| Compound | System | Functional | Si-C Wiberg bond order (bond to the leaving group) | IAO atomic charge at the Si centre [e] | Partial charge on the leaving carbon from intrinsic atomic orbital analysis [e] | E$_{HOMO}$ [eV] | Lowest unoccupied MO energy (orbital may be spatially diffuse) [eV] |
|---|---|---|---|---|---|---|---|
| aqueous SiF3-CH3 | before any attack on the bond shown by the dash | ωB97M-V/SMD//B3LYP-D4 | 0.85 | 2.04 | -0.97 | -12.514 | 0.850 |